First-principles data

transition-state theory on optB88-vdW//r²SCAN+rVV10 gives the reaction O-[C4H12NSi]* + MoCl5 → O-MoCl4* + [C4H12NSi]Cl at a full inhibitor layer of bis(dimethylamino)dimethylsilane (bound by SiMe2(NMe2)2 + H* → SiC4H12N* + C2H7N; 0.7 per nm²) on methylated a-SiO2 slab modeling SiOCH, bearing 2.8 Si-CH3 groups and 1.4 OH groups per nm² (10 Pa gas pressure, 1.45 nm² cell) (remark: not checked against measurements; one patch of a glass that a learned potential made; the adsorbed precursor is ionized, so this holds only at about one per cell; the slab may have a lower form; with estimated vibrations) a log10 of the net rate per site in s⁻¹, ignoring competing reactions (250 °C) of -18.1, a log10 of the net rate per site in s⁻¹, ignoring competing reactions (400 °C) of -14.3 and a log10 of the net rate per site in s⁻¹, ignoring competing reactions (550 °C) of -11.8.